Computed values

The complex formed by a scandium atom occupying a gallium lattice site and a vacancy on the nitrogen sublattice in alpha-gallium(III) nitride (charge -1, spin 1, about Cs symmetry, nucleus: Ga with 3 N at 1.99 to 2.00 Å, 2.87 Å from the atom with the most spin) was studied in PBEsol on HSE06 geometries (remark: the ground state is unsure), where its quadrupole coupling eQVzz/h of ⁶⁹Ga equals 10.9 MHz and its net spin on the atom (in its Voronoi cell) equals 0.253 electrons. The complex formed by a germanium atom occupying a gallium lattice site and an oxygen self-interstitial in β-gallia (charge 0, spin 1/2, on the Ga site with 4 O at a mean 1.84 Å, about C1 symmetry, nucleus: Ga with 4 O at 1.83 to 1.86 Å, 2.64 Å from the atom with the most spin) was studied in r2SCAN on HSE06 geometries (remark: this charge is never the stable one), where its quadrupole coupling eQVzz/h of ⁶⁹Ga equals 25.1 MHz and its net spin on the atom (in its Voronoi cell) equals -0.004 electrons.